DFT results

Compound	System	Method	Remark	Closest H···Cu contact, H of the molecule to Cu of the surface [Å]	h(Hf) of the precursor above the uppermost heavy atom of the unperturbed layer [Å]	Bader net charge of the adsorbate [e]
clean Cu(111)	tetrakis(tert-butoxo)hafnium adsorbed on a full inhibitor layer of acetylacetone (enol) (bound by Hacac → C5H7O2* + ½ H2; 2.7 per nm²), 1.48 nm² cell	r²SCAN+rVV10	the inhibitors move aside, over an unknown barrier	2.69	2.8	-0.04